DFT results

WNi7 in P-6m2 was studied in SOGGA11, where its volume equals 12.1 Å³/atom.

Within r2SCAN, Sn3O4 in Pbam is found to have a lattice constant a of 7.525 Å, a lattice constant b of 9.402 Å, a lattice constant c of 3.243 Å, a density of 6.082 g/cm³ and a mean distance to the nearest neighbour of 2.106 Å.

Within HSE12s, PtNi4 in I4/mmm is found to have a magnetic moment of 0.87 μB/atom.

Ti8P2Sb5As in Fmm2 was studied in SevenNet-0 (machine-learned potential) (remark: doubtful: it relaxed to a cell whose proportions differ from the given one's by over 8%), where its formation energy equals -0.71 eV/atom.